With DFT-LDA, we obtain for anatase-type TiO$_{2}$ ((001)-oriented film under +1% biaxial strain, space group I41/amd) (remark: not checked against measurements) an E(strained) − E(stress-free) of 6.4 meV per formula unit and a mean in-plane stress σ$_{∥}$ (tension positive) of 3.1 GPa.
Calculations on the perovskite modification of CaZrO$_{3}$ ((001)-oriented film under +1% biaxial strain, space group P21/m) with DFT-LDA (remark: not checked against measurements) yield an E(strained) − E(stress-free) of 13.4 meV per formula unit and a mean in-plane stress σ$_{∥}$ (tension positive) of 3.3 GPa.